Computed values

tetragonal ThSbTe in P4/nmm, No. 129, Ba replacing Th, 1/8 substitution by DFT (r2SCAN) → lattice parameter a 4.460 Å, cell parameter along the c axis 9.304 Å, mean distance between the dopant and its 9 nearest neighbours 3.438 Å, relative change in volume per atom 1.864 %
rhombohedral BaPbTi2O6 in R3m, No. 160 by DFT (PBE) → highest Γ-point phonon frequency of the simulation cell 759.9 1/cm
InGaSe2 in R3m, sheet, 2 layers by HSE06@PBE → calculated smallest direct gap 1.724 eV
Ga2NP in Pmn21 by DFT (PBEsol) (remark: doubtful) → Voigt–Reuss–Hill shear modulus 65.08 GPa, modulus of elasticity (Hill average) 164.4 GPa, Poisson's ratio (Voigt–Reuss–Hill average) 0.264, hardness (Vickers, empirical estimate) 9.827 GPa, longitudinal acoustic velocity (polycrystalline average) 6.358 km/s, isotropic aggregate V_S 3.603 km/s